Simulation summary

- rhombohedral Ba2AuN(11-20) in R-3m, 18.0-Å-thick slab: r2SCAN meta-GGA electron affinity χ 1.81 eV
- Li2HCl in R-3m, (11-20) surface, 11.6 Å film: r2SCAN+D3(BJ) electron affinity χ 1.39 eV